Task: estimate the r2SCAN-D4//ωB97X-D3(BJ) (ωB97X-V for some structures) result for an intermediate species in the vapor-phase ligand exchange of MoF5 with AlCl3 producing MoClF4 and AlCl2F (doublet, with both the old and the new bonds) (remark: not checked against measurements).
Answer: enthalpy change from the free reactants at 298 K -150.4 kJ/mol

Task: estimate the transition-state theory on PBE0-D3(BJ) result for the gas-phase reaction HfCl4 + H2S → HfCl3(SH) + HCl (remark: not checked against measurements; the saddle lies below the separated products; the barrier from the reactants' complex may be much higher).
Answer: log10 of the pseudo-first-order rate coefficient (s⁻¹) at 200 °C under 100 Pa of the co-reactant -2.8, log10 of the pseudo-first-order rate coefficient (s⁻¹) at 300 °C under 100 Pa of the co-reactant -1.7 and log10 of the pseudo-first-order rate coefficient (s⁻¹) at 400 °C under 100 Pa of the co-reactant -0.9

Q: What does r2SCAN + dilute-defect thermodynamics give for antisite–interstitial pair (Ti_Si + Si_i) in TiSi2 (titanium disilicide) [#63] (lowest such form found) (remark: not checked against measurements)?
A: The apparent activation energy of defect formation at 300 °C in the perfectly stoichiometric compound is 5.86 eV, the effective defect formation energy E_f,eff from the local Arrhenius slope of concentration at 300 °C, off-stoichiometric with 0.2 at.% excess Si is 6.76 eV and the effective defect formation energy E_f,eff from the local Arrhenius slope of concentration at 300 °C, off-stoichiometric with 0.2 at.% excess Ti is 4.19 eV.

Q: What does r2SCAN+rVV10 give for the reaction O-[C3H9Si]* + Mo(NMe2)4 → O-Mo(NMe2)3* + [C3H9Si]NMe2 (Mo(NMe2)4 = tetrakis(dimethylamido)molybdenum) at a full inhibitor layer of (dimethylamino)trimethylsilane (bound by SiMe3(NMe2) + H* → SiC3H9* + C2H7N; 2.7 per nm²) on amorphous Al2O3 with 7.2×10¹⁴ OH/cm² (1.11 nm² cell) (remark: not checked against measurements; one patch of a glass that a learned potential made; the slab has a lower form)?
A: The energy of the transition state with respect to the separated reactants is 1.53 eV, the activation energy from the adsorbed state is 2.19 eV, the reaction energy from the separated reactants to the adsorbed products is 1.31 eV and the net reaction energy with reactants and products at infinite separation is 0.38 eV.

Task: estimate the transition-state theory on rev-vdW-DF2//r2SCAN+rVV10 result for the reaction Hf-O-H* + LaCp3 → Hf-O-La(C5H5)2* + CpH (next cycle's ligand exchange; following O-H* + HfCl4 → O-HfCl3* + HCl and then O-HfCl3* + H2O → O-HfCl2(OH)* + HCl and then O-HfCl2(OH)* + H2O → O-HfCl(OH)2* + HCl and then O-HfCl(OH)2* + H2O → O-Hf(OH)3* + HCl; the grafted Hf is bonded to one O and one OH of the surface) on α-cristobalite SiO2(101) with 4.9 single silanols per nm² (1.63 nm² cell) (remark: r2SCAN+rVV10 missed its lab check on barriers; the products lie above the transition state).
Answer: lg(k/s⁻¹), adsorbed state → TS, at 100 °C 6.1, lg(k/s⁻¹), adsorbed state → TS, at 200 °C 7.5, lg(k/s⁻¹), adsorbed state → TS, at 300 °C 8.4 and lg(k/s⁻¹), adsorbed state → TS, at 400 °C 9.0

Q: What does r2SCAN+rVV10 give for HCl on Si(111) whose top Si atoms each carry one H (coverage 0.87 per nm², intact) (remark: not checked against measurements)?
A: The adsorption energy (negative if bound) is -0.12 eV.

Q: What does DLPNO-CCSD(T)/CBS//B3LYP-D4 plus ωB97M-V/SMD solvation with no outer waters and a literature proton hydration energy give for the aqueous equilibrium [Pd(C6H5N3)(H2O)3]²⁺ ⇌ [Pd(C6H4N3)(H2O)3]⁺ + H⁺ (ligand, in any protonation state: benzotriazole) (remark: the same calculation in ωB97M-V/SMD missed its lab check; the method's mean absolute error on like measurements is 4.4 log units)?
A: The ionisation constant pKa at 25 °C is -1.1.

Q: What does r2SCAN give for sigma-5 (210)[001] symmetric tilt grain boundary in fcc Cu with Se impurity (one solute atom per 0.86 nm²) (remark: this method missed its lab check)?
A: The minimum segregation energy over all sites, relative to a substitutional site in bulk Cu (negative if bound) is -0.95 eV.